Crystal, Symmetry, System, Method, Volume [Å³ per atom]
Hg3Zn3S4Se2, No. 156, -0.75% strain applied along the [11-20] axis, Stillinger-Weber (force field), 23